Computed values

HSE gives O vacancy in the vicinity of the a-Al2O3/a-HfO2 interface (4.1 Å into the amorphous Al2O3 from interface 1, at a site bonded to 3 Al) (remark: one site in one model; a nearby site is lower; a lower state of another sort isn't counted; a lower structure may be missing; this method missed its lab check) a (+2/0) charge transition level above the a-HfO2 VBM of 3.93 eV, a conduction band minimum of amorphous HfO2 minus the (+2/0) charge transition level of 1.62 eV, a (+2/0) charge transition level above the a-Al2O3 VBM of 3.92 eV and a conduction band minimum of amorphous Al2O3 minus the (+2/0) charge transition level of 1.51 eV. HSE predicts that a near-interface arsenic vacancy in the HfO2/In-terminated InAs(001) stack (8.1 Å into the InAs from interface 1, the upper cation-terminated (001) face of InAs against HfO2, at a site bonded to 4 In) (remark: one site in one model; one charge is only metastable; includes a wider rearrangement of the stack; not converged with the cell's size; this method missed its lab check) has a (-2/-3) charge transition level above the a-HfO2 VBM of 3.56 eV and a conduction band minimum of amorphous HfO2 minus the (-2/-3) charge transition level of 2.00 eV. HISS predicts that O vacancy in the vicinity of the a-SiO2/a-HfO2 interface (2.0 Å into the amorphous HfO2 from interface 1) (remark: one site in one model; a metastable level in HSE06; the defect moves or rebonds away from this site; a nearby site is lower; a lower state of another sort isn't counted; a lower structure may be missing; the same calculation in HSE06 missed its lab check) has a (+2/+1) charge transition level above the a-HfO2 VBM of 4.97 eV. HSE predicts that an As vacancy near the interface of HfO2 on GaAs(110) (7.1 Å into the GaAs from interface 1, the upper (110) face of GaAs against HfO2, at a site bonded to 4 Ga) (remark: one site in one model; one charge is only metastable; this method missed its lab check) has a (+2/+1) charge transition level above the a-HfO2 VBM of 3.08 eV and a conduction band minimum of amorphous HfO2 minus the (+2/+1) charge transition level of 2.48 eV.